DFT results

InGaSSe [P3m1], +1.5% biaxial strain in the (0001) plane by CAM-B3LYP -> calculated smallest direct gap 3.522 eV
Mg4ZnSe5 [I-4m2] by WC -> bulk modulus K 53 GPa
Sn2TiHfC4 [P3m1] by hybrid DFT (HSE06) -> mean atomic volume 15.2 Å³/atom
CdGeAsSb [Cc] by hybrid DFT (HSE06) (remark: doubtful: it includes the strain energy of another functional's geometry) -> formation energy from the elements -0.08 eV atom⁻¹